DFT results

[rev-vdW-DF2] Al(CH3)Cl adsorbed on the Al-terminated Al3Ta(110) surface: d(Al_ads–Ta_surf), shortest = 2.69 Å, d_min(Al_ads-Al_surf) = 2.87 Å, d(Cl_ads–Al_surf), shortest = 2.41 Å, length of the Al–C bond in the adsorbed state = 1.97 Å, length of the C–H bond in the adsorbed state = 1.10 Å, length of the Al–Cl bond in the adsorbed state = 2.36 Å